DFT results

AM05 predicts that a S atom occupying a N lattice site (S_N) (site 2 of 2) in triclinic Ta2WCN2 [P1] (1 of 12 replaced) has a N(E) within ~0.4 eV of E_F of 0.213 states/eV per atom.
hybrid DFT (HSE06) predicts that hexagonal BaCaNi4Ge2 [P-6m2] has a N(E) within ~0.4 eV of E_F of 0.445 states/eV per atom.